Computed values

(V_O + H) complex near the interface of a HfO2/SiO2 stack on a Si(001) substrate (model 2), 0.8 Å into amorphous SiO2 from interface 1, the upper Si(001) face against SiO2 by hybrid DFT (HSE06) (remark: one site in one model; the passivant doesn't stay bonded at the defect; its depth differs with its charge; this method missed its lab check) -> energy of the +1/-1 charge transition level above the valence-band maximum of silicon 0.58 eV
β-Si3N4(0001) with NH2 at 6.0 × 10¹⁴ cm⁻² and NH at 6.0 × 10¹⁴ cm⁻², reaction Ga-N-H* + AlMe3 → Ga-N-AlMe2* + CH4 (next cycle's ligand exchange; following N-H* + GaMe3 → N-GaMe2* + CH4 and then N-GaMe2* + NH3 → N-GaMe(NH2)* + CH4 and then N-GaMe(NH2)* + NH3 → N-Ga(NH2)2* + CH4; the grafted Ga is bonded to one N and one NH2 of the surface), 1.50 nm² supercell by HSE06-D3(BJ)//r2SCAN+rVV10 -> E_LUMO of the reacted slab vs. vacuum (any gas-phase product removed) -0.96 eV
Ni2Si in Pnma, freestanding [100]-oriented nanowire, 0.47 nm in diameter,, 8-atom Ni5Si3 repeat unit by DFT (r2SCAN) -> proportion of bulk bonds up to 2.78 Å long missing from the unrelaxed as-cut structure 47 %, proportion of under-coordinated atoms in the unrelaxed, as-cut geometry 100 %
(101) surface of α-cristobalite SiO2 with 4.9 Q³ silanols per nm², reaction O-BF2* + H2O → O-BF(OH)* + HF (co-reactant's ligand exchange; following O-H* + BF3 → O-BF2* + HF; the grafted B is bonded to one O of the surface), 1.63 nm² supercell by r2SCAN+rVV10 -> saddle-point distance R(B···O) of the bond formed in the reaction 1.45 angstrom, saddle-point distance R(H···O) of the bond formed in the reaction 1.00 angstrom, saddle-point distance R(H···F) of the bond formed in the reaction 1.20 angstrom, interatomic O-H distance at the TS for the shorter of two bonds that break 1.15 angstrom, transition-state O-H bond length, longer of the two bonds broken 1.71 angstrom, saddle-point distance R(B···F) of the bond broken in the reaction 1.70 angstrom
In-Ga-Zn oxide (amorphous, 5:1:6 metal atomic ratio), Ga atom (bonded to 4 O; 2.67 Å from the defect) at interstitial H (charge +1; as a hydroxyl; nearest metals Zn at 2.4 Å, Zn at 2.4 Å, In at 2.6 Å, Ga at 2.7 Å and In at 2.9 Å) by DFT (r2SCAN) (remark: not checked against measurements; a learned potential made the glass; without the cell's charged background, about 0.2 eV higher per unit of positive charge; with the core hole its sign may differ) -> initial-state contribution to the Ga 1s binding energy shift from the average over Ga atoms in the defect-free film 0.14 eV, Ga 1s binding energy shift in the initial-state approximation, relative to the same atom without the defect 0.17 eV
RuAl in Pm-3m, Cr on Ru's site, rich limits set by the pure elements or spontaneous vacancies, ignoring other compounds by RPBE on r2SCAN geometries (remark: not checked against measurements) -> solution energy of Cr under Ru-rich conditions, relative to bulk Cr 0.83 eV, solution energy of Cr under Al-rich conditions, relative to bulk Cr -0.44 eV
atomic F adsorbed on Si-terminated tetragonal WSi2(112) precovered with 12.9 O per nm², 1.24 nm² cell by optB88-vdW//rev-vdW-DF2 (remark: the same calculation in rev-vdW-DF2 missed its lab check on clean surfaces; the surface itself rearranges; may include a further rebuilding of the surface) -> binding energy to the surface (negative if bound) -5.82 eV, shift in adsorption energy vs. the clean surface (positive if weaker) -0.18 eV
AlN in P63mc, cleavage through a sheet of Sb on N sites in the (10-10) plane, wurtzite structure, 1.62 Sb per nm² or 1 per 4 primitive cells of the plane, neutral cell, cut between atomic planes 1.79 Å apart, with Al and N outermost on both sides, with Sb on the relaxed surface after cleaving by DFT (r2SCAN) -> Bader charge on Sb -1.81 e, minimum Sb-Al distance 2.533 angstrom, signed perpendicular distance Δz of Sb above the outermost atom of the host 1.35 angstrom
theta-Al2O3 in C2/m, N on O's site next to Si on Al's site, in its lowest form at each charge by hybrid DFT (HSE06) (remark: not checked against measurements) -> relaxation volume for q = +1, EF at the VBM 0.4 Å^3, charge-state +1 relaxation volume, Fermi level pinned to the conduction band edge 7.7 Å^3
calcium-doped Hf0.5Zr0.5O2 in the polar Pca2_1 phase, Ca on 6.25% of cation sites with compensating V_O on 3.12% of O sites, (111) film biaxially strained by -2%, one Hf15Zr15Ca2O62 SQS, P reversal in 32 f.u., lowest path found, path unconstrained by r2SCAN+rVV10 (remark: not checked against measurements) -> switching barrier Eb 26.8 meV per formula unit
normal Si-Si bond near the SiO2/Si0.5Ge0.5(001) interface (relaxed Si0.5Ge0.5), 0.7 Å into the Si0.5Ge0.5 from interface 2, total charge 0, reaction: Si-Si + HF → Si-F + H-Si by r2SCAN + transition-state theory with a kT/h prefactor (remark: one path at one site in one model; not checked against measurements) -> log10 of the ZPE-corrected forward rate constant in s⁻¹ at 125 °C -4.0, log10 of the ZPE-corrected forward rate constant in s⁻¹ at 400 °C 3.2, decadic logarithm of the ZPVE-corrected rate constant of the reverse reaction in s⁻¹ at 125 °C -7.7, decadic logarithm of the ZPVE-corrected rate constant of the reverse reaction in s⁻¹ at 400 °C 0.9
a-InGaZnO4 at a low density of 5.24 g/cm³, In atom (neighbours O at 2.10, 2.21, 2.27, 2.27, 2.27 and 2.43 Å; H at 2.31 Å; nearest metal Zn at 3.01 Å; 2.31 Å from the defect) at an O vacancy with one H 4.1 Å away (charge 0; as H on metal; the missing O was bonded to 2 In and 1 Zn; the metals nearest to the vacant site are In at 1.8 Å, In at 1.9 Å, Zn at 2.2 Å, Zn at 2.5 Å and In at 3.5 Å) by LAK on r2SCAN geometries (remark: not checked against measurements; a learned potential made the glass; the isotropic part lacks core polarization; this form is never the stable one in HSE06) -> ¹¹⁵In hyperfine tensor average (Axx + Ayy + Azz)/3 149 MHz, ¹¹⁵In HFCC (smallest-magnitude principal component) 146 MHz, ¹¹⁵In hyperfine interaction along the principal axis of second-strongest coupling 146 MHz, ¹¹⁵In HFCC (largest-magnitude principal component) 156 MHz
pristine molybdenum (110) substrate, O atom (bonded to C, and to Mo of the surface; one of 2 alike) of intact adsorbed dicobalt hexacarbonyl tert-butylacetylene, θ = 0.65 nm⁻² by RPBE ΔSCF on r2SCAN+rVV10 geometries (remark: its lab check passed, but had no case like this; partly dissociated, with a bond stretched by over 18%) -> O 1s binding energy (referenced to the Fermi level, calibrated to one measured line) 530.74 eV
wurtzite GaN in P6_3mc, Va(N)-Mn(Ga) associate, spin magnetic moments of 4 and 5 μB in charge states +1 and 0, respectively, metastable in charge state +1 by hybrid DFT (HSE06) (remark: such values missed their lab check) -> relaxation energy in charge state +1, from the equilibrium geometry of charge state 0 0.63 eV, mean number of phonons emitted (Huang–Rhys factor) on relaxing in charge state +1 from the charge 0 geometry 18, effective phonon energy at charge +1, +1/0 configuration coordinate 30 meV, relaxation energy in charge state 0, from the equilibrium geometry of charge state +1 0.78 eV, mean number of phonons emitted (Huang–Rhys factor) on relaxing in charge state 0 from the charge +1 geometry 21, effective phonon energy at charge 0, +1/0 configuration coordinate 32 meV
amorphous oxide of In and Zn in the atomic ratio 1:2, O atom (bonded to 4 Zn; 3.28 Å from the defect) at an O vacancy (charge +2; the missing O was bonded to 2 In and 2 Zn; nearest metals Zn at 2.3 Å, Zn at 2.3 Å, In at 2.7 Å, In at 3.0 Å and Zn at 3.0 Å) by DFT (r2SCAN) (remark: not checked against measurements; a learned potential made the glass; without the cell's charged background, about 0.2 eV higher per unit of positive charge; with the core hole its sign may differ) -> initial-state contribution to the O 1s binding energy shift from the average over O atoms in the defect-free film -0.20 eV, O 1s binding energy shift in the initial-state approximation, relative to the same atom without the defect -0.03 eV
GaN capped with Si3N4 on its polar surfaces, N atom (bonded to 3 Ga at 1.87 to 1.88 Å; 3.6 Å from the defect's centre; 0.8 Å into the GaN from the interface at the N face (000-1) of GaN) at a Si dangling bond (backed by three N) (charge 0; spin moment 1 μB; 1.0 Å into the amorphous Si3N4 from the interface at the N face (000-1) of GaN) in a stack by PBEsol ΔSCF on HSE06 geometries (remark: atoms' shifts narrowly missed their lab check; one small model of the interface) -> N 1s ΔBE, initial-state part (with defect minus without, same atom) 0.00 eV, core-hole screening contribution to the N 1s shift with respect to the same atom in the absence of the defect 0.00 eV
a bilayer of SnSSe (S-Sn-Se from the bottom) on GaSe in AbbA CaB stacking, sites lettered from the bottom, anions in capitals, strained to a common lattice by HSE06 on r2SCAN+rVV10 geometries (remark: not checked against measurements) -> valence band edge Ev relative to the upper vacuum level (at fractional position 0.21 along the line from Γ to K) -5.956 eV, VBM weight on layer 1 from the bottom 92 %, VBM weight on layer 2 from the bottom 8 %, E_CBM(M) − E_vac (top side) -4.914 eV, contribution of layer 1 from the bottom to the conduction band minimum 1 %, contribution of layer 2 from the bottom to the conduction band minimum 99 %
regular Ge-Ge bond with added 2 F near the interface of GeO2 on Ge(001), d_int = 1.1 Å (in Ge, from interface #1) by hybrid DFT (HSE06) (remark: one site in one model) -> total spin magnetic moment (q = +2) 0.00 μ_B
surface-fluorinated bixbyite Y2O3(111) (F coverage: 3.1 atoms/nm²), reaction Y* + PMe3(g) → Y(PMe3)* at a top Y atom (originally bonded to 3 O and 3 F), 1.94 nm² surface cell by ωB97M-V//r2SCAN+rVV10 (remark: not checked against measurements; a state may be metastable) -> reaction energy of ligand uptake -0.72 eV
a shorted capacitor of polar (Pca21) HfO2 (001) between N-ended HfN(111) electrodes, 8 cation planes thick, rock-salt HfN strained to fit the film, abrupt single-domain model, polarization counted from cubic fluorite, at the interface that the polarization points toward by r2SCAN+rVV10 (remark: not checked against measurements; the electrode is strained by up to 5.8%; an electrode reconstructed; the film reconstructed here) -> film–electrode spacing, measured from the outermost cations to the first electrode plane 2.37 angstrom, electrode rumpling (first atomic layer) 1.43 angstrom, electrode Bader charge (half nearest the interface) -1.90 e/nm², average Bader charge per O atom in the film's outermost O layer -1.28 e, maximum vertical offset Δz of the film's O from its outermost cations (positive toward the electrode) 0.28 angstrom
rock salt AlN with Mg on 25% of the cation sites and W on 8.33% of the cation sites, stress-free, one quasi-random Al32Mg12W4N48 cell by r2SCAN+rVV10 -> cell volume per cation 17.71 Å^3
Al2O3-covered GaN(0001), O atom (bonded to 3 Al at 1.73 to 1.90 Å; 4.3 Å from the defect's centre; 2.9 Å into the amorphous Al2O3 from the interface at the Ga face (0001) of GaN) at interstitial H (charge -1; 3.3 Å into the amorphous Al2O3 from the interface at the Ga face (0001) of GaN) in a stack by r2SCAN ΔSCF on HSE06 geometries (remark: atoms' shifts narrowly missed their lab check; one small model of the interface; the glass has partly ordered; includes a wider rearrangement of the stack) -> O 1s binding energy shift relative to the average inside the defect-free amorphous Al2O3 -0.72 eV
gaseous TeMe(NCO), name: (isocyanato)(methyl)tellurium by binary-encounter-Bethe (BEB) theory on G0W0 levels//ωB97X-D3(BJ) (remark: not checked against measurements) -> Maxwellian-averaged ionization rate coefficient at an electron temperature of 2 eV 6.2e-16 m³/s, Maxwellian-averaged ionization rate coefficient at an electron temperature of 3 eV 3.9e-15 m³/s, Maxwellian-averaged ionization rate coefficient at an electron temperature of 5 eV 2.1e-14 m³/s, Maxwellian-averaged ionization rate coefficient at an electron temperature of 10 eV 9.7e-14 m³/s
wurtzite ZnO(0001) film sandwiched between two Ta(110) electrodes under short-circuit boundary conditions, 8 cation planes, bcc Ta electrodes pseudomorphically strained to the film, single domain by r2SCAN+rVV10 (remark: not checked against measurements; an electrode reconstructed; an interface reacted; a band edge is near the Fermi level in r2SCAN+rVV10, so carriers may spill into the film) -> P⊥ (E = 0, mid-film structure, vs. layered hexagonal) 87.2 μC/cm², D (mid-film) 88.7 μC/cm²